First-principles data

bare W(110), reaction Hf(NMe2)4 → C8H23HfN4* + H* (by C-H scission; Hf(NMe2)4 = tetrakis(dimethylamido)hafnium) at a full inhibitor layer of pinacolborane (bound by HBpin → BC6H12O2* + ½ H2; 2.7 per nm²), less one molecule per cell,, 1.48 nm² cell, gas at 10 Pa | transition-state theory on r2SCAN+rVV10 (remark: not checked against measurements; other bonds change too; with estimated vibrations) | base-10 logarithm of the reverse rate coefficient in s⁻¹ at 250 °C: -1.1
(2×1)-reconstructed Si(100) with each dimer capped by one NH2 and one H (NH2 groups all on the same side of the row), reaction Si-H* + Hf(NEtMe)4 → Si-Hf(NEtMe)3* + HNEtMe (Hf(NEtMe)4 = tetrakis(ethylmethylamido)hafnium), surface cell area 1.18 nm², p = 10 Pa | transition-state theory on r2SCAN+rVV10 (remark: this method missed its lab check on sticking probabilities; a lower path may exist; crowded by its periodic images; with estimated vibrations) | log10 of the net turnover frequency in s⁻¹ at 150 °C, neglecting competing reactions: -6.6 | log10 of the net turnover frequency in s⁻¹ at 250 °C, neglecting competing reactions: -6.4 | log10 of the net turnover frequency in s⁻¹ at 350 °C, neglecting competing reactions: -6.2 | log10 of the net turnover frequency in s⁻¹ at 450 °C, neglecting competing reactions: -6.0
bare Ru(0001) slab, reaction C2F3O2* + H2 → CF3COOH + H* at a full inhibitor layer of CF3COOH (bound by CF3COOH → C2O2F3* + ½ H2; 6.3 per nm²), surface cell area 1.57 nm², p = 10 Pa | transition-state theory on optB88-vdW//r2SCAN+rVV10 (remark: r2SCAN+rVV10 missed its lab check on layers' densities and losses) | kB T² d ln k/dT for the reaction from the adsorbed state at 250 °C: 0.84 eV | log10 of the rate constant from the adsorbed state in s⁻¹ at 250 °C: 4.6 | base-10 logarithm of the reverse rate coefficient in s⁻¹ at 250 °C: 8.1 | log10 γ (γ = reaction probability per collision) at 250 °C: -7.7
bare Cu(111) slab, HfCl4 adsorbed on a full inhibitor layer of benzoic acid (bound by PhCOOH → C7H5O2* + ½ H2; 5.4 per nm²), 1.48 nm² supercell | rev-vdW-DF2//r2SCAN+rVV10 (remark: not checked against measurements) | molecular ΔE_ads (negative for binding): -0.34 eV
clean amorphous Al2O3, reaction Ru(dmbd)(CO)3 → RuC9H10O3* (in which its C bonds to the surface's O; Ru(dmbd)(CO)3 = tricarbonyl(2,3-dimethylbutadiene)ruthenium), 1.11 nm² supercell | r2SCAN+rVV10 (remark: one patch of a glass that a learned potential made) | dTS(C–O) of the bond formed in the reaction: 1.85 angstrom | lower bound on the magnitude of the imaginary vibrational frequency at the transition state: 89 cm⁻¹
amorphous WO3 with 4.1 OH per nm² (a model of tungsten's native oxide), carrying the product of O-H* + Ru(EtCp)(dmpd) → O-Ru(EtCp)* + Hdmpd, reaction Ru(EtCp)* + H2 → RuH(EtCp)* + H* (with that H on an atom that held the fragment), 1.46 nm² cell, gas at 10 Pa | transition-state theory on rev-vdW-DF2//r2SCAN+rVV10 (remark: not checked against measurements; one patch of a glass that a learned potential made; the adsorbed and transition states count from slightly different forms of the surface; the precursor's own reaction is doubtful; the product can fall back, so it assumes a further step that takes 1 s; the reference surface relaxed to a lower form) | log10 of the net turnover frequency in s⁻¹ at 150 °C, neglecting competing reactions: -16.3 | log10 of the net turnover frequency in s⁻¹ at 250 °C, neglecting competing reactions: -15.2 | log10 of the net turnover frequency in s⁻¹ at 350 °C, neglecting competing reactions: -14.4 | log10 of the net turnover frequency in s⁻¹ at 450 °C, neglecting competing reactions: -13.9
bare Mo(110), reaction Mo(CO)6 → Mo(CO)5* + CO* at a full inhibitor layer of butyltrihydroxysilane (bound by Si(nBu)(OH)3 → SiC4H11O3* + ½ H2; 5.2 per nm²), less one molecule per cell,, 1.54 nm² cell | rev-vdW-DF2//r2SCAN+rVV10 (remark: not checked against measurements; from a constrained structure, not a true saddle; the reference layer relaxed to a lower form) | transition-state level, with the zero of energy at the separated reactants: 4.23 eV | energy barrier with respect to the adsorbed state: 4.61 eV | ΔETS, inhibited minus uninhibited surface, each at its best site: 8.85 eV
hydroxylated wz-ZnO(0001) slab with a bridging OH surface density of 5.6 nm⁻², reaction HfCl4 → HfCl3* + Cl* at a full inhibitor layer of (dimethylamino)trimethylsilane (bound by SiMe3(NMe2) + H* → SiC3H9* + C2H7N; 2.8 per nm²), less one molecule per cell,, 1.44 nm² supercell | r2SCAN+rVV10 (remark: the polar slab has an unscreened field) | qB(reacting Zn, TS) from Bader charge analysis: 1.27 e | qB(reacting O, TS) from Bader charge analysis: -1.31 e | qB(reacting Hf, TS) from Bader charge analysis: 2.57 e | qB(reacting Cl, TS) from Bader charge analysis: -0.68 e
hydroxylated rutile SnO2(110), with 4.7 terminal OH and 4.7 bridging OH per nm², reaction O-H* + MoF6 → O-MoF5* + HF, 1.29 nm² cell, gas at 10 Pa | transition-state theory on optB88-vdW//r2SCAN+rVV10 (remark: r2SCAN+rVV10 missed its lab check on sticking probabilities; a lower path may exist; a proton moves first, over the path's highest saddle; other bonds change too; sensitive to the slab's thickness) | base-10 logarithm of the reverse rate coefficient in s⁻¹ at 250 °C: 10.0 | log10 γ (γ = reaction probability per collision) at 250 °C: -2.4
O-terminated TiN(111) with 1 ML O on the sites of the next N layer and H on 1/3 of the O atoms, reaction Ru(PhEt)(Et-chd) → C16H21Ru* + H* (by C-H scission; Ru(PhEt)(Et-chd) = (1-ethyl-1,4-cyclohexadiene)(ethylbenzene)ruthenium), 0.93 nm² supercell | r2SCAN+rVV10 (remark: not checked against measurements) | reaction energy with the products still adsorbed, referenced to the separated reactants: 1.14 eV
(-111) facet of monoclinic HfO2 bearing 2.3 terminal and 2.3 bridging hydroxyl (OH) groups per square nanometer, reaction Ru(tmm)(CO)3 → RuC7H6O3* (in which the surface's O-H bond parts; Ru(tmm)(CO)3 = tricarbonyl(trimethylenemethane)ruthenium) at a full inhibitor layer of (dimethylamino)trimethylsilane (bound by SiMe3(NMe2) + H* → SiC3H9* + C2H7N; 3.1 per nm²), surface cell area 1.31 nm², p = 10 Pa | transition-state theory on rev-vdW-DF2//r2SCAN+rVV10 (remark: not checked against measurements; a higher saddle may lie on the way; with estimated vibrations) | kB T² d ln k/dT for the reaction from the adsorbed state at 250 °C: 3.64 eV | log10 of the rate constant from the adsorbed state in s⁻¹ at 250 °C: -23.7 | lg(rf / s⁻¹) per site, reverse reaction excluded, T = 250 °C: -34.7
amorphous SiO2 with 4.1 OH per nm², reaction O-H* + RuCpEt(CO)2 → O-RuEt(CO)2* + CpH (RuCpEt(CO)2 = dicarbonyl(cyclopentadienyl)(ethyl)ruthenium) at a full inhibitor layer of acetic acid (bound by AcOH + OH* → C2H3O2* + H2O; 3.4 per nm²), less one molecule per cell,, 1.45 nm² cell, gas at 10 Pa | transition-state theory on r2SCAN+rVV10 (remark: not checked against measurements; one patch of a glass that a learned potential made; the slab has a lower form; with estimated vibrations) | kB T² d ln k/dT for the reaction from the adsorbed state at 250 °C: 1.40 eV | log10(A / s⁻¹) for the reaction from the adsorbed state at 250 °C: 12.3 | log10 of the rate constant from the adsorbed state in s⁻¹ at 250 °C: -1.2 | base-10 logarithm of the reverse rate coefficient in s⁻¹ at 250 °C: 7.4 | EA (Arrhenius) for volatile product desorption at 250 °C: 0.92 eV | log10 of the prefactor of desorption of the gaseous product in s⁻¹ at 250 °C: 16.6
amorphous MoO3 with an OH density of 4.1 nm⁻², as a model of native Mo oxide, reaction [C2H5O]* + HfCl4 → Cl* + [C2H5O]HfCl3 at a full inhibitor layer of ethanol (bound by EtOH + OH* → C2H5O* + H2O; 3.4 per nm²), surface cell area 1.46 nm², p = 10 Pa | transition-state theory on ωB97M-V//r2SCAN+rVV10 (remark: not checked against measurements; one patch of a glass that a learned potential made; with estimated vibrations) | EA (Arrhenius) for volatile product desorption at 250 °C: 1.01 eV | decadic logarithm of the rate constant for release of the gaseous product from the surface in s⁻¹ at 250 °C: 9.9
hexagonal-phase La2O3(0001) hydroxylated to 10.0 OH groups/nm², reaction HfCp(NMe2)3 → Hf(C5H5)(NMe2)2* + NMe2* (HfCp(NMe2)3 = (cyclopentadienyl)tris(dimethylamido)hafnium), 1.20 nm² supercell | optB88-vdW//r2SCAN+rVV10 (remark: not checked against measurements; the slab has a lower form; the surface has many forms, and lower ones may exist) | reaction energy with the products still adsorbed, referenced to the separated reactants: -1.94 eV
bare Pt(111) slab, tetrakis(dimethylamido)hafnium adsorbed on a full inhibitor layer of butanal (bound by butanal → C4H7O* + ½ H2; 5.4 per nm²), less one molecule per cell,, surface cell area 1.67 nm², p = 10 Pa | transition-state theory on rev-vdW-DF2//r2SCAN+rVV10 (remark: not checked against measurements; the reference layer relaxed to a lower form; with estimated vibrations) | log10 θ_mol,eq (fractional, non-reactive) at 250 °C: -10.9
4H-SiC(0001) slab with every top-layer silicon atom terminated by one hydrogen atom, bis(ethylbenzene)molybdenum adsorbed, 0.98 nm² supercell | r2SCAN+rVV10 (remark: not checked against measurements; a structure isn't fully relaxed; crowded by its periodic images; on the hexagonally stacked one of this polytype's two terraces) | molecular ΔE_ads (negative for binding): -0.73 eV